Calculated properties

1. MnCo2CuN (space group P2/m), nickel dopant on a copper site, substituted fraction x = 1/6: HSE06 substitution energy -0.31 eV
2. BeZn2TeSe2 (space group Cm): PET-OMAD-S+D3(BJ) (machine-learned potential) shear modulus (Hill average) 30.67 GPa, Young's modulus (Hill average) 79.65 GPa, highest zone-centre vibration of the computed cell 511.7 cm⁻¹, energy of mixing from BeZn2Te3 and BeZn2Se3 in the P3m1 structure 17.11 meV/atom, Poisson's ratio (Hill average) 0.299, longitudinal speed of sound in a polycrystal 4.421 km/s
3. SrGa4O7 (space group Pmn21), neutral strontium self-interstitial, 48-atom supercell: LDA calculated widest gap near the Fermi level 1.911 eV, calculated gap between filled and empty levels 1.911 eV
4. InGa3Se4 (space group P63mc), Cd substituting for Ga (site 3 of 3), 1 in 18: rVV10 (remark: doubtful) net spin moment of the cell 0.120 μB, largest spin moment on one atom 0.015 μB